Calculated properties

Task: estimate the PBEsol result for TiIr3O8 (titanium iridium oxide) [#65] (+2% uniaxial deformation along [001], cell otherwise fixed) (remark: doubtful).
Answer: energy relative to the unstrained structure 6.606 meV atom⁻¹

Task: estimate the PET-MAD-S 1.6 (machine-learned potential) result for Sn2GeSi [R3m] (remark: without LO-TO splitting).
Answer: ω_max(Γ) 335 cm^-1

Task: estimate the r2SCAN result for HfZrN2 (hafnium zirconium nitride) [#123] (+2% uniaxial deformation along [100], cell otherwise fixed).
Answer: average nearest-neighbor distance 2.276 angstrom, minimum first-shell distance around Hf 2.276 angstrom and longest Hf–X distance (X = first-shell neighbor) 2.297 angstrom

Task: estimate the PBE result for Ba2SrTi3O9 (barium strontium titanium oxide) [#156].
Answer: bulk modulus B0 103 GPa

Q: What does LDA give for VOs2Al [Fm-3m] (remark: without LO-TO splitting)?
A: The ω_max(Γ) is 357 cm^-1.

Task: estimate the PBEsol result for MgZn2O3 (magnesium zinc oxide) [#156].
Answer: average volume per atom 11.9 Å³/atom

Q: What does PET-OMat-S (machine-learned potential) give for ZrTi2Nb2N5 (zirconium titanium niobium nitride) [#160]?
A: The bulk modulus B0 is 267 GPa.

Q: What does r2SCAN+D3(BJ) give for MgHgCl4 (magnesium mercury chloride) [#115]?
A: The computed direct band gap is 2.850 eV.

Q: What does WC give for Tl2SnF6 (thallium tin fluoride) [#164]?
A: The average volume per atom is 16.6 Å³/atom.

Q: What does PBE+D3(BJ) give for Ta2SSe3 [R3m] (-3% biaxial strain in the (0001) plane)?
A: The average volume per atom is 19.6 Å³/atom.

Task: estimate the PBE result for Er2NiAl6Si4 (erbium nickel aluminum silicide) [#166].
Answer: lattice parameter a 4.104 angstrom and lattice constant c 50.13 angstrom

Task: estimate the LDA result for Cu4ICl3 [#215] (biaxially strained by -3% in the (111) plane) (remark: without LO-TO splitting).
Answer: ω_max(Γ) 291 cm^-1

Q: What does r2SCAN give for Sr2AlNbO6 (strontium aluminum niobium oxide) [#123]?
A: The average volume per atom is 12.0 Å³/atom.

Q: What does PBE0@PBE give for CdBe3Te4 (cadmium beryllium telluride) [#8]?
A: The computed bandgap energy is 3.10 eV.

Q: What does rev-vdW-DF2 give for intermetallic Ti2Rh5Cu2Al5 [#99] (remark: doubtful: it includes the strain energy of another functional's geometry)?
A: The E_f is -0.76 eV atom⁻¹.

Task: estimate the PBEsol result for Pb2ZnO3 (lead zinc oxide) [#71].
Answer: electron effective mass 0.19 m_e

Task: estimate the PET-OMat-S (machine-learned potential) result for BiFeSrBaO6 [#216] (uniaxially strained by +1% along [110]) (remark: not the ground state).
Answer: energy relative to the unstrained structure 0.771 meV atom⁻¹ and uniaxial stress (tension positive) 1.715 GPa

Task: estimate the r2SCAN result for HoB2 [P6/mmm] (remark: doubtful).
Answer: density of states within about 0.2 eV of the Fermi energy 0.316 states/eV per atom and spin polarisation near the Fermi level -8.32 %

Task: estimate the PW91 result for Fe2Co3Pt3 [R-3m] (remark: doubtful: it includes the strain energy of another functional's geometry).
Answer: E_f -0.03 eV atom⁻¹

Task: estimate the SCAN result for a sheet of InSb3Te6.
Answer: computed bandgap energy 0.33 eV

Q: What does revTPSS give for FeOCl [#13]?
A: The net magnetic moment μ is 0.00 μB per atom.

Q: What does PBEsol give for NiPt3Ge2Si2 [#6] (biaxially strained by +3% in the (001) plane)?
A: The density of states within about 0.2 eV of the Fermi energy is 0.260 states/eV per atom, the energy relative to the unstrained structure is 19.14 meV atom⁻¹ and the mean biaxial stress (tension positive) is 6.730 GPa.

Q: What does LDA give for BiVSe4 (bismuth vanadium selenide) [#8] (P = 0.5 GPa)?
A: The net magnetic moment μ is 0.00 μB per atom.

Task: estimate the PBE0 result for HfZr3O8 (hafnium zirconium oxide) [#121].
Answer: computed bandgap energy 6.57 eV

Task: estimate the PBE result for cubic MoO3.
Answer: bulk modulus B0 209 GPa

Q: What does r2SCAN+rVV10 give for ZrSSe [P3m1]?
A: The average volume per atom is 24.2 Å³/atom.

Q: What does PBEsol give for InAlSb2 (indium aluminum antimonide) [#26]?
A: The average volume per atom is 31.7 Å³/atom.

Q: What does PBEsol give for Hf3ZrO8 (hafnium zirconium oxide) [#25] (biaxially strained by -1.5% in the (010) plane) (remark: doubtful)?
A: The electron effective mass is 0.92 m_e.

Task: estimate the GFN1-xTB (tight binding) result for Ga6N5P [#8] (remark: without LO-TO splitting).
Answer: ω_max(Γ) 477 cm^-1

Q: What does PBEsol give for C14 Mn2Zr [#194] (+1.5% uniaxial deformation along [11-20], cell otherwise fixed)?
A: The average nearest-neighbor distance is 2.559 angstrom, the minimum first-shell distance around Mn is 2.395 angstrom and the longest Mn–X distance (X = first-shell neighbor) is 2.506 angstrom.

Task: estimate the HSE06 result for Sr3HfTi2O9 (strontium hafnium titanium oxide) [#123].
Answer: computed bandgap energy 3.18 eV

Q: What does PBE give for WZrS4 [C2]?
A: The E_f is -0.66 eV atom⁻¹.